Simulation summary

Formula; Case; Functional; Remark; Rh 3d5/2 binding energy (referenced to the Fermi level, calibrated to one measured line) [eV]; Rh 3d5/2 core-level shift with respect to the substrate line [eV]; Rh 3d5/2 CLS in the initial-state approximation, relative to the substrate peak [eV]; Rh 3d5/2 final-state shift vs. the substrate line [eV]
clean Rh(111) surface; "surface Rh atom (bonded to 9 Rh, and to Si of the adsorbate; 0.1 Å above the adsorbate-free surface's top heavy atom) beside intact adsorbed SiH2, 1.01 nm⁻² coverage"; r²SCAN ΔSCF on r²SCAN+rVV10 geometries; "its lab check passed, but had no case like this; partly dissociated, with a bond stretched by over 18%; at best metastable, as a reacted form is lower"; 306.99; -0.23; -0.42; 0.19